First-principles data

Compound, Space group, System, Method, Remark, "Mean in-plane stress, positive in tension [GPa]"
Cd3SeTe2, "C222, #21", "biaxial ε_∥ = -4.5%, (100) plane", r2SCAN meta-GGA, -, -3.359
Na2Hf3Cl8 (sodium hafnium chloride), "R3m, #160", "biaxial ε_∥ = +3%, (11-20) plane", r2SCAN meta-GGA, -, 1.942
Au-In-Sn compound Au2In6Sn, "P-3m1, #164", "biaxial ε_∥ = +2.4%, (0001) plane", r2SCAN meta-GGA, -, 2.235
SbTe4, "P4/mcc, #124", "biaxial ε_∥ = +1.6%, (001) plane", GGA-PBEsol, -, 1.836
Sr2AsF, "P4/mmm, #123", "biaxial ε_∥ = -2%, (001) plane", GGA-PBEsol, -, -3.244
ordered Ge1.5Si1.5N4, "C2, #5", "biaxial ε_∥ = +2.4%, (010) plane", GGA-PBE, -, 7.509
wurtzite MgTe, -, "biaxial ε_∥ = +0.8%, (11-20) plane", DFT-LDA, -, 0.403
HfGeO4, Pmn21, "+1.6% biaxial strain in the (001) plane, other dimensions held", GGA-PBEsol, -, 4.271
Pd2Ni2AuIn5, Pm, +2% biaxial strain in the (001) plane, GGA-PBEsol, -, 2.954
Zn2HfSnO6 (zinc hafnium tin oxide), "R3, #146", "biaxial ε_∥ = +2%, (0001) plane", GGA-PBEsol, doubtful, 6.601
NaFeO2 (sodium iron oxide), "C2/m, #12", "biaxial ε_∥ = -2%, (001) plane", GGA-PBEsol, doubtful, -5.373
Ba2LaCu3O7 (barium lanthanum copper oxide), "Pmmm, #47", "biaxial ε_∥ = -1.5%, (001) plane", GGA-PBEsol, -, -4.374
HfO2 (hafnium oxide), "Pbca, #61", "+2.4% biaxial strain parallel to (001), zero out-of-plane strain", GGA-PBE, -, 11.18
Ge2Sb2Te5, "Cm, #8", "biaxial ε_∥ = +2.4%, (100) plane", r2SCAN meta-GGA, -, 1.264
Hf2GeSiO8, I-4, -1.5% biaxial strain in the (110) plane, GGA-PBE, -, -5.665
CuSn4, Ccce, -3% biaxial strain in the (010) plane, GGA-PBEsol, "doubtful: the k-mesh, or the interpolation on it, may be too coarse", -4.527
ScRuGe (scandium ruthenium germanide), "P-62m, #189", "biaxial ε_∥ = -2.4%, (0001) plane", LAK, -, -6.892
YZn3PAs2, "P-6m2, #187", "biaxial ε_∥ = +2.25%, (11-20) plane", DFT-LDA, -, 2.355
LaFe4P12 (lanthanum iron phosphide), "Im-3, #204", "biaxial ε_∥ = +0.75%, (001) plane", r2SCAN+rVV10, -, 2.871
CuAlO2 (copper aluminum oxide), "I-42d, #122", "+2.4% biaxial strain parallel to (001), zero out-of-plane strain", GGA-PBEsol, -, 6.641
In2NAs, "Pmn21, #31", "biaxial ε_∥ = +2.4%, (001) plane", PW91, -, 2.945
Ag-Cu-In compound Ag3Cu2In, "P-6m2, #187", "+3% biaxial strain parallel to (0001), zero out-of-plane strain", GGA-PBE, -, 4.654
Rh-Ni-Cu compound RhNiCu, "I4mm, #107", "biaxial ε_∥ = +1%, (001) plane", GGA-PBE, doubtful, 1.396
Cd2AsCl, "P3m1, #156", "+2.4% biaxial strain parallel to (0001), zero out-of-plane strain", PW91, -, 1.889
ordered Si0.5Ge2.5N4, "Pm, #6", "biaxial ε_∥ = +1.5%, (001) plane", DFT-LDA, -, 5.468
V2HfTa2C5, Immm, "+1.6% biaxial strain in the (010) plane, other dimensions held", r2SCAN meta-GGA, -, 11.02
alpha-Ge3N4, -, "biaxial ε_∥ = +4.5%, (0001) plane", DFT-LDA, -, 15.42
ordered Si0.5Ge0.5, "Pmm2, #25", "biaxial ε_∥ = +3%, (001) plane", GGA-PBE, -, 3.901
Mg2GeSiO6, "R3, #146", "biaxial ε_∥ = +2%, (0001) plane", GGA-PBEsol, -, 9.273
Cs2SnGeBr3Cl3, Pmmm, "+3% biaxial strain in the (001) plane, other dimensions held", GGA-PBEsol, -, 1.676
ScInGa2O6 (scandium indium gallium oxide), "R3, #146", "-1.5% biaxial strain parallel to (0001), zero out-of-plane strain", DFT-LDA, -, -8.591
Ag2PdP2O7, "C2/c, #15", "biaxial ε_∥ = -1%, (010) plane", DFT-LDA, -, -0.286